First-principles data

Ta2W2Mo3P7 (No. 156); DFT (PBEsol); N(E) within ~0.4 eV of EF: 0.358 states/eV per atom